Computed values

## AlBNAs (P6̄m2)
PBE+D3(BJ) results
hole effective mass mh* harmonically averaged over directions: 0.155 m_0

## Na₃HF₂ (C2/m), uniaxial strain ε = -0.8% along [100]
PBE results
remark: doubtful
hole effective mass mh* harmonically averaged over directions: 3.069 m_0

## ruthenium tetroxide (C2/c), P = 4 GPa
vdW-DF-C09 results
remark: doubtful
hole effective mass mh* harmonically averaged over directions: 1.578 m_0

## ScIn₃O₆ (R3)
PBEsol results
remark: doubtful
hole effective mass mh* harmonically averaged over directions: 1.942 m_0

## double perovskite cesium sodium yttrium chloride, P = 1 GPa
r2SCAN results
remark: doubtful
hole effective mass mh* harmonically averaged over directions: 1.697 m_0

## InGa2AlO6 (Cm), +1.6% biaxial strain in the (001) plane, other dimensions held
PBE results
remark: doubtful
hole effective mass mh* harmonically averaged over directions: 7.227 m_0

## In₂Ga₃P₄As (Imm2), (010)-plane biaxial strain: -1.6%
PBE results
hole effective mass mh* harmonically averaged over directions: 0.141 m_0
E(ε) − E(0): 5.617 meV/atom
average in-plane stress (tensile positive): -2.342 GPa

## Sc₂NAs (P3m1)
PBEsol results
hole effective mass mh* harmonically averaged over directions: 2.758 m_0

## zirconium silicate (Cmmm), P = 6 GPa
PBE results
hole effective mass mh* harmonically averaged over directions: 1.713 m_0

## h-BN (P63/mmc), at 1.5 GPa
GLLB-SC results
remark: doubtful
hole effective mass mh* harmonically averaged over directions: 1.456 m_0

## PbCdSe2 (R-3m)
PBE results
hole effective mass mh* harmonically averaged over directions: 0.421 m_0

## Mg₂ScNbO₆ (P4/mmm)
PW91 results
hole effective mass mh* harmonically averaged over directions: 1.902 m_0